Simulation summary

amorphous HfO2 with 6.7 F per nm², surface Hf atom (bonded to 7 O, and to O of the adsorbate; 4.6 Å below the adsorbate-free surface's top heavy atom) beside reacted HCOOH (split into CHO2 (on Hf) and H (on O)), coverage 0.84 per nm² by r²SCAN+rVV10 (remark: one small patch, and a learned potential made the glass; the surface is metastable, as it has a lower form; other products may be lower) => shortest Hf-O bond distance 2.05 angstrom, length of the longest hafnium–oxygen bond 2.31 angstrom, r(Hf_surf–O_ads) 2.63 angstrom